Computed values

compound  system  theory  remark  result
amorphous InGaZnO₄  In atom (bonded to 5 O; 2.59 Å from the defect) at interstitial H (charge +1; as a hydroxyl; nearest metals Zn at 2.5 Å, Ga at 2.5 Å, In at 2.6 Å, In at 3.4 Å and In at 3.4 Å)  HSE06 on r2SCAN geometries  such values missed their lab check, which had only other elements; a learned potential made the glass  C_Q(¹¹⁵In) 254 MHz
amorphous In2O3  In atom (bonded to 4 O; to 5 O without the defect; 2.48 Å from the defect) at an O vacancy (charge 0; the missing O was bonded to 3 In; nearest metals In at 1.8 Å, In at 1.8 Å, In at 2.5 Å, In at 3.4 Å and In at 3.7 Å)  LAK on r2SCAN geometries  such values missed their lab check, which had only other elements; a learned potential made the glass  C_Q(¹¹⁵In) 338 MHz
a-In–Ga–Zn–O with cation ratio In:Ga:Zn = 4:2:3  In atom (bonded to 4 O; to 5 O without the defect; 2.70 Å from the defect) at an O vacancy (charge 0; the missing O was bonded to 3 In and 1 Zn; nearest metals In at 1.7 Å, In at 2.1 Å, Zn at 2.4 Å, In at 2.7 Å and Zn at 3.1 Å)  HSE06 on r2SCAN geometries  such values missed their lab check, which had only other elements; a learned potential made the glass; it may ionize in a larger cell; the sign means little, as η is near 1  C_Q(¹¹⁵In) -85 MHz
amorphous In-Ga-Zn oxide (In:Ga:Zn = 1:1:4)  In atom (bonded to 6 O; 3.64 Å from the defect) at an O vacancy (charge 0; the missing O was bonded to 1 Ga and 2 Zn; nearest metals Zn at 1.5 Å, Ga at 1.6 Å, Zn at 1.8 Å, Zn at 3.4 Å and In at 3.6 Å)  LAK on r2SCAN geometries  such values missed their lab check, which had only other elements; a learned potential made the glass  C_Q(¹¹⁵In) -167 MHz
a-In–Ga–Zn–O with cation ratio In:Ga:Zn = 3:1:2  In atom (bonded to 5 O; 3.64 Å from the defect) at interstitial H (charge -1; as H on metal; nearest metals Ga at 1.8 Å, In at 1.8 Å, Zn at 2.9 Å, In at 3.0 Å and In at 3.3 Å)  HSE06 on r2SCAN geometries  such values missed their lab check, which had only other elements; a learned potential made the glass; usually not the lowest form at this charge  C_Q(¹¹⁵In) 308 MHz
a-In–Ga–Zn–O with cation ratio In:Ga:Zn = 10:1:1  In atom (neighbours O at 2.07, 2.09, 2.12, 2.18 and 2.22 Å; nearest metal Zn at 3.30 Å; 2.28 Å from the defect) at an O vacancy (charge +2; the missing O was bonded to 3 In and 1 Zn; nearest metals Zn at 2.1 Å, In at 2.2 Å, In at 2.3 Å, In at 2.3 Å and Ga at 3.4 Å)  HSE06 on r2SCAN geometries  such values missed their lab check, which had only other elements; a learned potential made the glass  C_Q(¹¹⁵In) 268 MHz; ηQ 0.51
amorphous In-Ga-O with In:Ga = 1:1  In atom (neighbours O at 2.09, 2.10, 2.19 and 2.19 Å; H at 1.79 Å; nearest metal In at 3.25 Å; 1.79 Å from the defect) at an O vacancy holding one H (charge -1; as H on metal; the missing O was bonded to 3 In; nearest metals In at 1.7 Å, In at 1.9 Å, In at 2.4 Å, Ga at 3.4 Å and In at 3.4 Å)  r2SCAN  such values missed their lab check, which had only other elements; a learned potential made the glass; metals trap two of the electrons, and in HSE06 such forms are almost never as stable as charge +1  C_Q(¹¹⁵In) -269 MHz; ηQ 0.46
a-In–Ga–Zn–O with cation ratio In:Ga:Zn = 3:1:1  In atom (bonded to 5 O at 2.07 to 2.22 Å) (the higher in coupling of 2 such), pristine, quenched model 2  r2SCAN with semicore states  such values missed their lab check, which had only other elements; a learned potential made the glass  C_Q(¹¹⁵In) 236 MHz